{"formula": "ordered Sn₀.₅Ge₀.₅TiO₄", "sg": "P3", "xc": "WC", "remark": "doubtful: it includes the strain energy of another functional's geometry", "ΔE_mix vs. P312 GeTiO₄ and P312 SnTiO₄ [meV/atom]": 0.696}